Calculated properties

According to HSE06 (partly with r2SCAN force constants) + T-matrix and Boltzmann transport, a fluorine interstitial in c-BAs (q = -1, defect density 1×10²⁰ cm⁻³, without phonon-carrier scattering) (remark: the same calculation in r2SCAN missed its lab check on dopants that give free carriers) has a mean defect scattering rate of 1.5 THz phonons of 0.13 ns⁻¹, a mean defect scattering rate of 2 THz phonons of 0.42 ns⁻¹, a mean defect scattering rate of 3 THz phonons of 2.8 ns⁻¹, a mean defect scattering rate of 4 THz phonons of 16 ns⁻¹, a mean defect scattering rate of 6 THz phonons of 24 ns⁻¹ and a mean defect scattering rate of 8 THz phonons of 13 ns⁻¹.